crystal  space group  functional  result
Ge1 Te3 Tl1 Y1  P2$_{1}$/m, monoclinic  r²SCAN+rVV10  Ge quadrupolar coupling magnitude 22.4 MHz; highest-frequency Ge NQR line 3.64 MHz
ScAlB$_{4}$ (scandium aluminum boride)  Pbam, orthorhombic  r²SCAN  Al quadrupolar coupling magnitude 1.22 MHz; highest-frequency Al NQR line 0.358 MHz
Br6 H1 Nb1  P$\bar{1}$, triclinic  r²SCAN+rVV10  H quadrupolar coupling magnitude 0.036 MHz; highest-frequency H NQR line 0.029 MHz
Cs2Ni3S4  P63/mmc  r²SCAN+rVV10  Ni quadrupolar coupling magnitude 45.6 MHz; highest-frequency Ni NQR line 23.5 MHz
Ba$_{2}$MoF$_{8}$ (barium molybdenum fluoride)  C2/m, monoclinic  r²SCAN+U  Mo quadrupolar coupling magnitude 7.18 MHz; highest-frequency Mo NQR line 1.96 MHz
K2TcI6  P21/c  r²SCAN+rVV10  Tc quadrupolar coupling magnitude 1.84 MHz; highest-frequency Tc NQR line 0.301 MHz
intermetallic Ba$_{2}$Pt$_{4}$CuGa$_{3}$  P$\bar{4}$m2, tetragonal  r²SCAN  Cu quadrupolar coupling magnitude 3.86 MHz; highest-frequency Cu NQR line 1.93 MHz
C$_{16}$H$_{19}$NO$_{2}$S  P$\bar{1}$, triclinic  r²SCAN+rVV10  S quadrupolar coupling magnitude 5.94 MHz; highest-frequency S NQR line 3.02 MHz